DFT results

[DFT (r2SCAN)] ThCoP (P63/mmc, hexagonal): ΔEf = -1.1 eV per atom
[r²SCAN+rVV10] ThPd2GeSi (I4mm, tetragonal): ΔEf = -0.9 eV per atom
[DFT (r2SCAN)] SmCoSi2 (Cmcm): ΔEf = -0.7 eV per atom
[DFT (r2SCAN)] Ti2CH2 (P-3m1, trigonal): ΔEf = -0.8 eV per atom
[DFT (r2SCAN)] BaAcAl6 (Pmma, orthorhombic): ΔEf = -0.3 eV per atom
[DFT (r2SCAN)] BaAgSF (P4/nmm, tetragonal): ΔEf = -2.3 eV per atom
[r²SCAN+rVV10] Cs2PdPt2S4 (Fmmm, orthorhombic): ΔEf = -0.9 eV per atom
[DFT (r2SCAN)] BaScCu4 (P6/mmm, hexagonal): ΔEf = -0.1 eV per atom
[DFT (r2SCAN)] PuPdSi3 (I4mm): ΔEf = -0.6 eV per atom
[HSE06+D3] MgIn2Se4 (I-4): ΔEf = -0.9 eV per atom
[DFT (PBE)] RuO2 (P42/mnm): ΔEf = -1.0 eV per atom [measured: formation enthalpy -72.8 kcal/mol, or -1.05 eV/atom (298 K)]
[DFT (r2SCAN)] KIr2P2 (I4/mmm, tetragonal): ΔEf = -0.7 eV per atom